{"compound": "fluorinated monoclinic HfO2(001) surface with 7.6 bridging F atoms per nm²", "system": "Cl atom (bonded to Si, and to Hf of the surface) of intact adsorbed SiMe3Cl, adsorption density 0.95 nm⁻²", "method": "PBEsol ΔSCF on r2SCAN+rVV10 geometries", "remark": "not checked against measurements; one of several forms of this termination; the surface is metastable, as it has a lower form; at best metastable, as a reacted form is lower", "Cl 2p3/2 core-electron binding energy (CEBE) shift referenced to Cl attached to Si in an isolated Si(CH3)3Cl molecule [eV]": 0.25}